Computed values

formula & system & method & remark & result \\
\hline
a-In–Ga–Zn–O with cation ratio In:Ga:Zn = 1:3:6 & Zn atom (bonded to 3 O and 1 H; to 4 O without the defect; 2.20 Å from the defect) at an O vacancy holding two H (charge 0; as two H on metals; the missing O was bonded to 1 In, 1 Ga and 2 Zn; nearest metals Ga at 1.8 Å, Zn at 1.8 Å, Zn at 2.5 Å, In at 2.9 Å and Zn at 3.5 Å) & LAK on r2SCAN geometries & such values missed their lab check; a learned potential made the glass; includes a lasting rearrangement of the glass & ⁶⁷Zn C_Q 45.9 MHz \\
non-crystalline Ga-Zn oxide of metal composition Ga:Zn = 1:5 & Zn atom (bonded to 4 O; to 3 O without the defect; 3.25 Å from the defect) at an O vacancy (charge +2; the missing O was bonded to 4 Zn; nearest metals Zn at 1.9 Å, Zn at 2.4 Å, Zn at 2.7 Å, Zn at 2.8 Å and Ga at 3.1 Å) & HSE06 on r2SCAN geometries & such values missed their lab check; a learned potential made the glass; includes a lasting rearrangement of the glass & ⁶⁷Zn C_Q 19.3 MHz \\
non-crystalline In-Zn oxide of metal composition In:Zn = 1:3 & Zn atom (bonded to 4 O; 2.36 Å from the defect) at interstitial H (charge -1; as a hydroxyl; nearest metals In at 2.3 Å, Zn at 2.4 Å, Zn at 2.6 Å, In at 2.7 Å and Zn at 2.7 Å) & r2SCAN & such values missed their lab check; a learned potential made the glass; it may ionize in a larger cell; metals trap two of the electrons, and in HSE06 such forms are almost never as stable as charge +1 & ⁶⁷Zn C_Q 17.4 MHz; quadrupolar asymmetry parameter ηQ 0.85 \\
InGaZnO4 (amorphous, low density, 5.24 g/cm³) & Zn atom (bonded to 4 O at 1.93 to 2.08 Å), defect-free, quenched sample 5 & LAK on r2SCAN geometries & such values missed their lab check; a learned potential made the glass & ⁶⁷Zn C_Q 20.8 MHz \\
amorphous In-Ga-Zn oxide (In:Ga:Zn = 2:1:3) & Zn atom (with a share of the trapped electrons; neighbours O at 2.04, 2.04 and 2.07 Å; nearest metal Zn at 2.43 Å; 3.61 Å from the defect) at interstitial H (charge -1; as a hydroxyl; nearest metals Zn at 2.3 Å, Zn at 2.4 Å, Zn at 2.5 Å, In at 2.5 Å and Zn at 2.7 Å) & r2SCAN & such values missed their lab check; a learned potential made the glass; it may ionize in a larger cell; metals trap two of the electrons, and in HSE06 such forms are almost never as stable as charge +1; includes a lasting rearrangement of the glass & ⁶⁷Zn C_Q -8.3 MHz; quadrupolar asymmetry parameter ηQ 0.65 \\
a-In–Ga–Zn–O with cation ratio In:Ga:Zn = 2:2:1 & Zn atom (neighbours O at 1.98, 1.99 and 2.23 Å; H at 1.65 Å; nearest metal Ga at 3.10 Å; 1.65 Å from the defect) at interstitial H (charge -1; as H on metal; nearest metals Zn at 1.6 Å, In at 2.0 Å, In at 3.3 Å, Ga at 3.4 Å and In at 3.6 Å) & HSE06 on r2SCAN geometries & such values missed their lab check; a learned potential made the glass; usually not the lowest form at this charge; includes a lasting rearrangement of the glass; the sign means little, as η is near 1 & ⁶⁷Zn C_Q 16.8 MHz; quadrupolar asymmetry parameter ηQ 0.99 \\
non-crystalline Ga-Zn oxide of metal composition Ga:Zn = 1:1 & Zn atom (bonded to 4 O at 1.92 to 2.08 Å), defect-free, quenched sample 1 & HSE06 on r2SCAN geometries & such values missed their lab check; a learned potential made the glass & ⁶⁷Zn C_Q 20.8 MHz \\
a-In–Ga–Zn–O with cation ratio In:Ga:Zn = 1:1:2 & Zn atom (bonded to 4 O at 1.93 to 1.97 Å), defect-free, quenched sample 5 & r2SCAN with semicore states & such values missed their lab check; a learned potential made the glass & ⁶⁷Zn C_Q -10.9 MHz \\